Q: What does r²SCAN give for V3Al/amorphous HfO2 (remark: a learned potential made the glass; this method failed a lab check: effective work function on HfO₂)?
A: The effective work function is 3.706 eV.

Q: What does r²SCAN give for Cr3Pt on amorphous SiO2 (remark: a learned potential made the glass)?
A: The effective work function is 4.303 eV, the vacuum work function of the separated metal slab is 4.390 eV and the work of adhesion Wad for rigid separation is 1.066 J/m².

Task: estimate the r²SCAN result for crystalline NbTaN2/amorphous Al2O3, with 4.5 interfacial O atoms per nm² (remark: a learned potential made the glass; this method failed its lab check).
Answer: effective work function 5.093 eV

Task: estimate the r²SCAN result for crystalline HfMoN2 on amorphous Al2O3 with 7 O/nm² between them (remark: a learned potential made the glass; this method failed its lab check).
Answer: effective work function 5.661 eV

Q: What does r²SCAN give for crystalline TaZrC2/amorphous ZrO2, with 2 interfacial O atoms per nm² (remark: a learned potential made the glass; this method failed its lab check)?
A: The effective work function is 4.681 eV.

Q: What does r²SCAN give for Ta3Mg/amorphous SiO2 (remark: a learned potential made the glass)?
A: The effective work function is 3.568 eV, the vacuum work function of the separated metal slab is 3.376 eV and the work of adhesion Wad for rigid separation is 1.870 J/m².

Task: estimate the r²SCAN result for crystalline Ta3YN4/amorphous HfO2, with 7 interfacial O atoms per nm² (remark: a learned potential made the glass; this method failed its lab check).
Answer: effective work function 4.309 eV

Q: What does r²SCAN give for crystalline Ti/amorphous HfSiO4, with 4.5 interfacial O atoms per nm² (remark: a learned potential made the glass; this method failed its lab check)?
A: The effective work function is 3.929 eV.

Task: estimate the r²SCAN result for Ti3Ca/amorphous Al2O3 (remark: a learned potential made the glass; this method failed a lab check: effective work function on HfO₂).
Answer: effective work function 3.335 eV

Q: What does r²SCAN give for crystalline NbRe/amorphous ZrO2, with 2 interfacial O atoms per nm² (remark: a learned potential made the glass; this method failed its lab check)?
A: The effective work function is 3.998 eV.

Q: What does r²SCAN give for crystalline IrRe/amorphous Al2O3, with 7 interfacial O atoms per nm² (remark: a learned potential made the glass; this method failed its lab check)?
A: The effective work function is 5.909 eV.

Task: estimate the r²SCAN result for crystalline MoC/amorphous HfO2, with 4.5 interfacial O atoms per nm² (remark: a learned potential made the glass; this method failed its lab check).
Answer: effective work function 4.344 eV

Q: What does r²SCAN give for largely disordered Zr3Ir/amorphous Al2O3, with 7 interfacial O atoms per nm² (remark: a learned potential made the glass; this method failed its lab check)?
A: The effective work function is 3.471 eV.

Q: What does r²SCAN give for crystalline CuNi/amorphous HfSiO4, with 2 interfacial O atoms per nm² (remark: a learned potential made the glass; this method failed its lab check)?
A: The effective work function is 5.384 eV.

Q: What does r²SCAN give for Mo3Al/amorphous Al2O3 (remark: a learned potential made the glass; this method failed a lab check: effective work function on HfO₂)?
A: The effective work function is 3.854 eV.

Q: What does r²SCAN give for crystalline Ti/amorphous ZrO2, with 4.5 interfacial O atoms per nm² (remark: a learned potential made the glass; this method failed its lab check)?
A: The effective work function is 3.554 eV.

Task: estimate the r²SCAN result for crystalline HfMoC2/amorphous HfO2 (remark: a learned potential made the glass; this method failed its lab check).
Answer: effective work function 4.033 eV

Task: estimate the r²SCAN result for Pt/amorphous HfSiO4 (remark: a learned potential made the glass; this method failed a lab check: effective work function on HfO₂).
Answer: effective work function 5.319 eV

Q: What does r²SCAN give for largely disordered LuNi/amorphous ZrO2 (remark: a learned potential made the glass; this method failed its lab check)?
A: The effective work function is 3.408 eV.

Q: What does r²SCAN give for crystalline MoTiN2/amorphous HfO2 (remark: a learned potential made the glass; this method failed its lab check)?
A: The effective work function is 3.911 eV.

Q: What does r²SCAN give for crystalline Nb3AlN4/amorphous Al2O3, with 2 interfacial O atoms per nm² (remark: a learned potential made the glass; this method failed its lab check)?
A: The effective work function is 3.809 eV.

Task: estimate the r²SCAN result for crystalline Pt/amorphous ZrO2, with 2 interfacial O atoms per nm² (remark: a learned potential made the glass; this method failed its lab check).
Answer: effective work function 5.574 eV

Task: estimate the r²SCAN result for crystalline Mo3ZrC4/amorphous Al2O3, with 2 interfacial O atoms per nm² (remark: a learned potential made the glass; this method failed its lab check).
Answer: effective work function 4.267 eV

Task: estimate the r²SCAN result for PdRu on amorphous HfSiO4 (remark: a learned potential made the glass; this method failed a lab check: effective work function on HfO₂).
Answer: effective work function 4.824 eV

Q: What does r²SCAN give for Ru3W on amorphous HfO2 (remark: a learned potential made the glass; this method failed a lab check: effective work function on HfO₂)?
A: The effective work function is 4.327 eV.

Task: estimate the r²SCAN result for AuPt/amorphous SiO2 (remark: a learned potential made the glass).
Answer: effective work function 5.035 eV, vacuum work function of the separated metal slab 5.275 eV and work of adhesion Wad for rigid separation 0.229 J/m²

Task: estimate the r²SCAN result for crystalline Au3Ni/amorphous HfO2, with 4.5 interfacial O atoms per nm² (remark: a learned potential made the glass; this method failed its lab check).
Answer: effective work function 6.307 eV

Q: What does r²SCAN give for AuMo/amorphous SiO2 (remark: a learned potential made the glass)?
A: The effective work function is 4.253 eV, the vacuum work function of the separated metal slab is 4.611 eV and the work of adhesion Wad for rigid separation is 0.214 J/m².

Q: What does r²SCAN give for NiPt/amorphous SiO2 (remark: a learned potential made the glass)?
A: The effective work function is 4.743 eV, the vacuum work function of the separated metal slab is 4.973 eV and the work of adhesion Wad for rigid separation is 0.541 J/m².

Q: What does r²SCAN give for crystalline Hf/amorphous ZrO2, with 2 interfacial O atoms per nm² (remark: a learned potential made the glass; this method failed its lab check)?
A: The effective work function is 3.498 eV.

Task: estimate the r²SCAN result for crystalline Ta3AlN4 on amorphous ZrO2 with 7 O/nm² between them (remark: a learned potential made the glass; this method failed its lab check).
Answer: effective work function 4.176 eV

Task: estimate the r²SCAN result for crystalline IrMo/amorphous Al2O3, with 4.5 interfacial O atoms per nm² (remark: a learned potential made the glass; this method failed its lab check).
Answer: effective work function 5.359 eV